Formula, Symmetry, Case, Method, Remark, Result, expt.
orthorhombic ordered MnSe0.75Te0.25, No. 25, "ε_[100] = -2.4%, uniaxial", optB88-vdW+U, -, highest spin moment of any atom 4.424 μ_B, -
tetragonal FeHf10Sb5, No. 97, -, GGA-PBE, -, highest spin moment of any atom 1.560 μ_B, -
orthorhombic Ni4CdBaO8, No. 44, -, PBE+U, -, highest spin moment of any atom 1.990 μ_B, -
GdCr4Ga2, P42/mnm, -, PBE+U, -, highest spin moment of any atom 6.970 μ_B, -
cubic Cu16Gd6Ge7, No. 225, -, PBE+U, -, highest spin moment of any atom 6.950 μ_B, -
monoclinic H4MnO2Cl2, No. 12, -, PBE+U, not the ground state, highest spin moment of any atom 4.170 μ_B, -
vanadium(III) chloride, -, free-standing 2D crystal, HSE03, not the ground state, highest spin moment of any atom 1.878 μ_B, -
MgCu2-type erbium dialuminide, -, -, GGA-PBEsol, -, highest spin moment of any atom 2.482 μ_B, "ordered moment 8.8 μB (for Er, neutron diffraction)"
hexagonal Co7Si4, No. 187, ferromagnetic (11-20) planes stacked antiferromagnetically, GGA-PBE, -, highest spin moment of any atom 0.915 μ_B; E − E(FM start) -2.89 meV per Co atom, -
monoclinic CoMn2PO7, No. 8, -, r²SCAN, -, highest spin moment of any atom 3.740 μ_B, -
tetragonal InCo6O8, No. 139, -, PBE+U, -, highest spin moment of any atom 2.620 μ_B, -
tetragonal Cr4Rb2O9, No. 84, -, r²SCAN, -, highest spin moment of any atom 2.020 μ_B, -
MgVPCl, P4/mmm, -1.5% biaxial strain in the (001) plane, LDA (VWN), -, highest spin moment of any atom 2.392 μ_B, -
cubic BiFeCaPbO6, No. 216, -, revTPSS, -, highest spin moment of any atom 2.468 μ_B, -
Sc4Ni3O6F6, I-43m, -, r²SCAN, -, highest spin moment of any atom 1.720 μ_B, -
trigonal Fe4WTa, No. 164, -, GGA-PBE, -, highest spin moment of any atom 1.650 μ_B, -